Simulation summary

| crystal | symmetry | theory | remark | B2NP–B2NAs mixing energy (P3m1 endmembers as reference) [meV per atom] |
|---|---|---|---|---|
| B6N3As2P | P31m | MACE-MPA-0 (machine-learned potential) | doubtful: the cell and its end members may not have kept one structure | 6.882 |